Calculations on a neutral Ga antisite on the P site (next to 1 Ga and 3 In) in InGa2P3 in Pmn2_1, No. 31 (24-atom simulation cell, with respect to the elemental phases) with r²SCAN yield a defect formation enthalpy ΔHf of 2.42 eV.

With HSE06, we obtain for a neutral missing Mo atom (next to 4 Mo and 4 Nb) in Nb2Mo3 in R-3m, No. 166 (35-atom host supercell, Nb-rich regime) (remark: doubtful: it includes the strain energy of another functional's geometry) a defect formation enthalpy ΔHf of 4.21 eV.

Calculations on a neutral missing Sr atom in SrAg6As2 in P4/mmm, No. 123 (36-atom simulation cell, with respect to the elemental phases) with optB88-vdW (remark: doubtful: it includes the strain energy of another functional's geometry) yield a defect formation enthalpy ΔHf of 3.53 eV.

With BLYP, we obtain for a neutral missing Li atom (next to 8 Li) in Li3Tl in Fm-3m, No. 225 (32-atom host supercell, Li-rich regime) (remark: doubtful: it includes the strain energy of another functional's geometry) a defect formation enthalpy ΔHf of 0.58 eV.